Compound  System  Method  Remark  Optical (conductivity) effective mass of holes [m₀]  Unscreened free-carrier plasma energy [eV]
AlSb (space group F-43m) doped with Ge to 1.1×10²¹ cm⁻³ (6.25% substitution of Sb)  periodic array of neutral dopants, at the undoped r2SCAN+rVV10 lattice, no spin-orbit coupling  r²SCAN  the same calculation in HSE06 missed its lab check  0.441  1.83
Se-site-doped 2H-WSe2 (P63/mmc) with an atomic ratio Sb/(Se + Sb) of 1% (3.2×10²⁰ cm⁻³)  bulk layered crystal, periodic array of neutral dopants, at the undoped r2SCAN+rVV10 lattice, no spin-orbit coupling  r2SCAN on r2SCAN+rVV10 geometries  the same calculation in HSE06 missed its lab check; the sampled k-points may miss some valleys  0.917  0.696
F-43m AlSb containing 5.4×10²⁰ cm⁻³ of Ge_Sb defects (3.12% of Sb sites)  periodic array of neutral dopants, at the undoped r2SCAN+rVV10 lattice, no spin-orbit coupling  TASK on r2SCAN geometries  the same calculation in HSE06 missed its lab check  0.412  1.34
In-doped Si3Ge (P-4m2, 3.12% of Ge sites substituted, 3.8×10²⁰ cm⁻³)  ordered alloy, periodic array of neutral dopants, at the undoped r2SCAN lattice, no spin-orbit coupling  LAK on r2SCAN geometries  the same calculation in HSE06 missed its lab check  0.376  1.18